Q: What does r²SCAN+rVV10//PBE0-D3(BJ) give for the gas-phase reaction SiCl3N(CH3)2 → CH3NCH2 + SiHCl3 (remark: the same calculation in ωB97M-V missed its lab check on main-group barriers)?
A: The activation enthalpy at 298 K (one step) is 301.2 kJ/mol.

Task: estimate the PBE0-D3(BJ)//ωB97X-D3(BJ) result for the abstraction reaction TaF$_{5}$ + SiH$_{3}$ → TaF$_{4}$ + SiH$_{3}$F in the gas phase (remark: the same calculation in ωB97M-V missed its lab check on activation energies; strong spin-orbit coupling is left out).
Answer: activation enthalpy at 298 K (from separated reactants, doublet path) 3.3 kJ/mol

Q: What does ωB97M-V//ωB97X-D3(BJ) give for the gas-phase reaction Ru(tmm)(CO)2 + SiH3NHSiH3 → RuH(N(SiH3)2)(tmm)(CO)2 (second reactant: a molecular model of an imide bridge; surface modeled: silicon nitride; tmm: trimethylenemethane) (remark: not checked against measurements; the saddle lies below the product)?
A: The activation enthalpy at 298 K (from separated reactants, singlet path) is 67.6 kJ/mol.

Task: estimate the r²SCAN-D4//ωB97X-D3(BJ) result for the oxidative addition CuI(g) + SiH$_{2}$Cl$_{2}$(g) → Cu(SiH$_{2}$Cl)ClI(g) (remark: the same calculation in ωB97M-V missed its lab check on activation energies).
Answer: activation enthalpy at 298 K (from separated reactants, triplet path) 129.7 kJ/mol

Q: What does r²SCAN-D4//ωB97X-D3(BJ) give for the gas-phase ligand exchange Si(CH3)3(N(CH3)2) + BH3 → SiH(CH3)2(N(CH3)2) + BH2CH3 (remark: not checked against measurements)?
A: The activation enthalpy at 298 K (from separated reactants, singlet path) is 23.5 kJ/mol.

Task: estimate the rev-vdW-DF2//PBE0-D3(BJ) result for the gas-phase reaction Mo((CH3)3CN)2(N(CH3)2)2 → MoH((CH3)3CN)2(N(CH3)2) + CH3NCH2 (remark: the same calculation in ωB97M-V missed its lab check on main-group barriers).
Answer: activation enthalpy at 298 K (one step) 180.3 kJ/mol

Task: estimate the PBE0-D3(BJ)//ωB97X-D3(BJ) result for the gas-phase abstraction Mo(PhEt)2 + H → Mo(cyclo[C(CHCH3)CHCHCHCHCH])(PhEt) + H2 (PhEt: ethylbenzene) (remark: the same calculation in ωB97M-V missed its lab check on activation energies).
Answer: activation enthalpy at 298 K (from separated reactants, doublet path) 8.8 kJ/mol

Q: What does PW6B95-D3(BJ)//ωB97X-D3(BJ) give for the gas-phase reaction MoCl5 + HOSiH2OSiH2OH → Mo(OSiH2OSiH2OH)Cl4 + HCl (second reactant: a molecular model of a pair of neighbouring silanols; surface modeled: silica) (remark: not checked against measurements; a proton relay through the neighboring OH wasn't searched, and can be far lower)?
A: The activation enthalpy at 298 K (from separated reactants, doublet path) is -8.5 kJ/mol.

Q: What does r²SCAN-D4//PBE0-D3(BJ) give for the gas-phase reaction WCl5 + HF → WFCl4 + HCl (remark: not checked against measurements; spin-orbit coupling is treated only roughly; the barrier from the reactants' complex may be much higher)?
A: The activation enthalpy at 298 K (one step, from separated reactants) is -0.8 kJ/mol.

Task: estimate the optB88-vdW//PBE0-D3(BJ) result for the gas-phase reaction SiH3N(C(CH3)(NCH(CH3)2))(CH(CH3)2) → SiHN(C(CH3)(NCH(CH3)2))(CH(CH3)2) + H2 (remark: the same calculation in ωB97M-V missed its lab check on main-group barriers).
Answer: activation enthalpy at 298 K (one step) 205.2 kJ/mol

Task: estimate the PW6B95-D3(BJ)//ωB97X-D3(BJ) result for gas-phase ligand exchange between MoO$_{2}$Cl$_{2}$ and SiH(CH$_{3}$)$_{3}$ to form MoH(O)$_{2}$Cl and SiCl(CH$_{3}$)$_{3}$ (remark: not checked against measurements).
Answer: activation enthalpy at 298 K (from separated reactants, singlet path) 71.9 kJ/mol

Q: What does r²SCAN-D4//ωB97X-D3(BJ) give for gas-phase ligand exchange between WCl$_{6}$ and SiH(CH$_{3}$)$_{3}$ to form WHCl$_{5}$ and SiCl(CH$_{3}$)$_{3}$ (remark: not checked against measurements; part of the path wasn't followed, so the barrier may be higher)?
A: The activation enthalpy at 298 K (from separated reactants, singlet path) is 67.5 kJ/mol.

Task: estimate the r²SCAN-D4//PBE0-D3(BJ) result for the gas-phase reaction Ta(NtBu)(NEtMe)3 → Ta(NtBu)(NHMe)(NEtMe)2 + C2H4 (remark: not checked against measurements).
Answer: activation enthalpy at 298 K (one step) 267.2 kJ/mol

Task: estimate the PBE0-D3(BJ) result for the gas-phase reaction BiH2(NHtBu) → BiH2(NH2) + Me2C=CH2 (remark: not checked against measurements).
Answer: activation enthalpy at 298 K (one step) 234.7 kJ/mol and activation entropy at 298 K and 1 bar (one step) 6 J/(mol K)

Task: estimate the PBE0-D3(BJ)//ωB97X-D3(BJ) result for the gas-phase reaction MoO2Br2 + Si(OH)(NH2)3 → MoO(OSi(NH2)3)(OH)Br2 (second reactant: a molecular model of a silanol on nitride; surface modeled: silicon nitride) (remark: not checked against measurements; another of the model's groups binds in the highest saddle, which may lie too low; part of the path wasn't followed, so the barrier may be higher).
Answer: activation enthalpy at 298 K (from separated reactants, singlet path) 7.6 kJ/mol

Q: What does ωB97M-V//ωB97X-D3(BJ) give for the gas-phase ligand exchange Ru(C2H5)Cp(CO)2 + AlI3 → RuCpI(CO)2 + Al(C2H5)I2 (remark: not checked against measurements)?
A: The activation enthalpy at 298 K (from separated reactants, singlet path) is 12.4 kJ/mol.

Q: What does r²SCAN-D4//PBE0-D3(BJ) give for the gas-phase reaction SiH3F → SiH2 + HF (remark: not checked against measurements; the saddle lies below the separated products)?
A: The activation enthalpy at 298 K (one step) is 350.8 kJ/mol.

Task: estimate the PW6B95-D3(BJ)//ωB97X-D3(BJ) result for the gas-phase ligand exchange Rh(acac)(cod) + SiH2Cl2 → Rh(cod)Cl + SiH2ClOC(CH3)(CHC(CH3)(O)) (acac: acetylacetonate, cod: 1,5-cyclooctadiene) (remark: not checked against measurements; the saddle lies below the separated products).
Answer: activation enthalpy at 298 K (from separated reactants, singlet path) 48.4 kJ/mol

Task: estimate the CCSD(T)//ωB97X-D3(BJ) result for the gas-phase protolysis Rh(CH2CHCH2)(CO)2 + HCl → RhCl(CO)2 + CH3CHCH2 (remark: the same calculation in ωB97M-V missed its lab check on activation energies; a lower saddle may exist; its basis overbinds saddles with such heavy atoms, so the barrier is probably too low).
Answer: activation enthalpy at 298 K (from separated reactants, singlet path) 69.4 kJ/mol

Q: What does CCSD(T)//PBE0-D3(BJ) give for the gas-phase reaction Zr(OEt)4 + NH3 → Zr(NH2)(OEt)3 + EtOH (remark: not checked against measurements; the saddle lies below the separated products; the barrier from the reactants' complex may be much higher)?
A: The activation enthalpy at 298 K (one step, from separated reactants) is 36.2 kJ/mol.

Task: estimate the r²SCAN-D4//ωB97X-D3(BJ) result for the gas-phase reaction Hf(CH3O)3Cp + Si(OH)(NH2)3 → Hf(OSi(NH2)3)(CH3O)3 + CpH (second reactant: a molecular model of a silanol on nitride; surface modeled: silicon nitride) (remark: not checked against measurements; another of the model's groups binds in the highest saddle, which may lie too low).
Answer: activation enthalpy at 298 K (from separated reactants, singlet path) -7.3 kJ/mol

Task: estimate the ωB97M-V//ωB97X-D3(BJ) result for the silylation channel of the gas-phase ZnCl$_{2}$ + SiHCl$_{3}$ reaction leading to Zn(SiCl$_{3}$)Cl + HCl (remark: not checked against measurements).
Answer: activation enthalpy at 298 K (from separated reactants, singlet path) 181.8 kJ/mol

Task: estimate the optB88-vdW//PBE0-D3(BJ) result for the gas-phase reaction Al(CH3CH(CH2)CH3)2(Me-amd) → Al(CH3CH(CH2)CH2)(Me-amd) + CH3CH(CH3)CH3 (Me-amd: N,N'-dimethylacetamidinate) (remark: the same calculation in ωB97M-V missed its lab check on main-group barriers).
Answer: activation enthalpy at 298 K (one step) 227.0 kJ/mol

Task: estimate the PBE0-D3(BJ) result for the gas-phase reaction GeH3(NH2) → GeH2 + NH3 (remark: not checked against measurements).
Answer: activation enthalpy at 298 K (one step) 226.8 kJ/mol and activation entropy at 298 K and 1 bar (one step) 3 J/(mol K)

Q: What does r²SCAN-D4//ωB97X-D3(BJ) give for the gas-phase abstraction Cu(iPr-amd) + OH → Cu(CH3CH(CH3)NC(CH2)NCH(CH3)CH3) + H2O (iPr-amd: N,N'-diisopropylacetamidinate) (remark: the same calculation in ωB97M-V missed its lab check on activation energies; the saddle lies below the separated products)?
A: The activation enthalpy at 298 K (from separated reactants, doublet path) is -107.9 kJ/mol.

Q: What does r²SCAN-D4//ωB97X-D3(BJ) give for the gas-phase abstraction MoCl5 + H → MoCl4 + HCl (remark: the same calculation in ωB97M-V missed its lab check on activation energies)?
A: The activation enthalpy at 298 K (from separated reactants, triplet path) is -19.0 kJ/mol.

Task: estimate the r²SCAN-D4//PBE0-D3(BJ) result for the gas-phase reaction SiMe3(NHEt) → SiHMe3 + HN=CHMe (remark: not checked against measurements).
Answer: activation enthalpy at 298 K (one step) 310.0 kJ/mol

Q: What does ωB97M(2)//PBE0-D3(BJ) give for the gas-phase reaction ReF6 + H2O → ReF5(OH) + HF (remark: not checked against measurements; spin-orbit coupling is treated only roughly; the barrier from the reactants' complex may be much higher)?
A: The activation enthalpy at 298 K (one step, from separated reactants) is 66.9 kJ/mol.

Q: What does r²SCAN+rVV10//PBE0-D3(BJ) give for the gas-phase reaction BHF2 → BF + HF (remark: the same calculation in ωB97M-V missed its lab check on main-group barriers)?
A: The activation enthalpy at 298 K (one step) is 412.2 kJ/mol.

Q: What does CCSD(T)//ωB97X-D3(BJ) give for the silylation channel of the gas-phase TiF$_{4}$ + Si$_{2}$H$_{6}$ reaction leading to Ti(SiH$_{3}$)F$_{3}$ + SiH$_{3}$F (remark: not checked against measurements; its basis overbinds saddles with such heavy atoms, so the barrier is probably too low)?
A: The activation enthalpy at 298 K (from separated reactants, singlet path) is 156.2 kJ/mol.

Q: What does r²SCAN-D4//ωB97M-V give for the gas-phase reaction Ti(NHMe)4 → TiH(NHMe)3 + HN=CH2 (remark: not checked against measurements; the saddle lies below the separated products)?
A: The activation enthalpy at 298 K (one step) is 179.7 kJ/mol.

Q: What does ωB97M(2)//PBE0-D3(BJ) give for the gas-phase reaction Ti(nPr)Cl3 → TiHCl3 + propene (remark: not checked against measurements; the saddle lies below the separated products)?
A: The activation enthalpy at 298 K (one step) is 125.4 kJ/mol.